{"compound": "HfZr₂S₆", "space_group": "No. 162", "method": "rev-vdW-DF2", "E_f [eV per atom]": -1.72}
{"compound": "IrCo₂PdGa₄", "space_group": "No. 12", "system": "ordered C2/m structure", "method": "GGA-PBEsol", "E_f [eV per atom]": -0.36}
{"compound": "LaNiAs₂", "space_group": "No. 129", "method": "GGA-PBEsol", "E_f [eV per atom]": -0.93}
{"compound": "Ni₇Zn", "space_group": "No. 225", "method": "DFT-LDA", "remark": "doubtful: it includes the strain energy of another functional's geometry", "E_f [eV per atom]": -0.07}
{"compound": "MnCrAl₆", "space_group": "No. 123", "method": "GGA-PBEsol", "E_f [eV per atom]": -0.17}
{"compound": "Co₂Pt₂Ni₃", "space_group": "No. 65", "method": "GGA-PBEsol", "E_f [eV per atom]": 0.01}
{"compound": "SrYCuS₂Se", "space_group": "No. 63", "method": "GGA-PBEsol", "E_f [eV per atom]": -1.69}
{"compound": "Ca2SiTe4", "space_group": "P21/m", "method": "revTPSS", "remark": "doubtful: it includes the strain energy of another functional's geometry", "E_f [eV per atom]": -0.94}
{"compound": "La2TeS", "space_group": "R-3m", "method": "PET-OMat-S (machine-learned potential)", "E_f [eV per atom]": -1.88}
{"compound": "WV₂C", "space_group": "No. 63", "method": "GGA-PBEsol", "E_f [eV per atom]": -0.28}
{"compound": "Zn₂PbSe₄", "space_group": "No. 121", "method": "MS1", "E_f [eV per atom]": -0.41}
{"compound": "TiRuRhB", "space_group": "No. 216", "method": "RPA@r2SCAN", "E_f [eV per atom]": -0.35}
{"compound": "VRuFe₂", "space_group": "No. 123", "method": "vdW-DF-cx", "remark": "doubtful: it includes the strain energy of another functional's geometry", "E_f [eV per atom]": -0.08}
{"compound": "CoPt₂Cu", "space_group": "No. 123", "method": "SevenNet-0 (machine-learned potential)", "E_f [eV per atom]": -0.11}
{"compound": "Ni4AuAgIn6", "space_group": "P2/m", "method": "r²SCAN", "E_f [eV per atom]": -0.15}
{"compound": "CsCaClBr₂", "space_group": "No. 63", "method": "r²SCAN", "E_f [eV per atom]": -2.43}
{"compound": "Sr₂RuAlO₆", "space_group": "No. 225", "method": "HSE", "remark": "not the ground state", "E_f [eV per atom]": -2.45}
{"compound": "Ba2AgAuIn", "space_group": "Pmmn", "method": "GGA-PBEsol", "E_f [eV per atom]": -0.48}
{"compound": "Zr₂HgAl", "space_group": "No. 123", "method": "GGA-PBEsol", "E_f [eV per atom]": -0.41}
{"compound": "Ge4SSeTe2", "space_group": "P-4m2", "method": "GGA-PBEsol", "E_f [eV per atom]": 0.05}
{"compound": "ordered WS₁.₅Se₀.₅", "space_group": "No. 156", "method": "DFT-LDA", "remark": "doubtful: it includes the strain energy of another functional's geometry", "E_f [eV per atom]": -0.91}
{"compound": "SmFe2C2", "space_group": "I4/mmm", "method": "GGA-PBEsol", "E_f [eV per atom]": -0.31}
{"compound": "BaAl₂Zr₂O₈", "space_group": "No. 147", "method": "SCAN", "remark": "doubtful: it includes the strain energy of another functional's geometry", "E_f [eV per atom]": -3.43}
{"compound": "ZrPt₂SSe₅", "space_group": "No. 156", "method": "PET-MAD-S 1.6 (machine-learned potential)", "remark": "doubtful: it includes the strain energy of another functional's geometry", "E_f [eV per atom]": -0.82}
{"compound": "GaAlPSb", "space_group": "No. 156", "method": "r2SCAN+D3(BJ)", "E_f [eV per atom]": -0.28}
{"compound": "Bi4S3", "space_group": "R-3m", "method": "r2SCAN-L", "remark": "doubtful: it includes the strain energy of another functional's geometry", "E_f [eV per atom]": -0.29}
{"compound": "CaSbSe₃", "space_group": "No. 148", "method": "N12", "remark": "doubtful: it includes the strain energy of another functional's geometry", "E_f [eV per atom]": -0.71}
{"compound": "ScNb₃C₂P₂", "space_group": "No. 156", "method": "r2SCAN+rVV10+SOC", "E_f [eV per atom]": -1.02}
{"compound": "SrNiPb₂", "space_group": "No. 63", "method": "GGA-PBEsol", "E_f [eV per atom]": -0.28}
{"compound": "Ta₃MoC₄", "space_group": "No. 166", "method": "vdW-DF-cx", "remark": "doubtful: it includes the strain energy of another functional's geometry", "E_f [eV per atom]": -0.50}
{"compound": "Sr₃TiSiO₇", "space_group": "No. 107", "method": "DFT-LDA", "remark": "doubtful: it includes the strain energy of another functional's geometry", "E_f [eV per atom]": -3.40}
{"compound": "ordered InTe₀.₅Se₀.₅", "space_group": "No. 69", "method": "HSE", "E_f [eV per atom]": -0.44}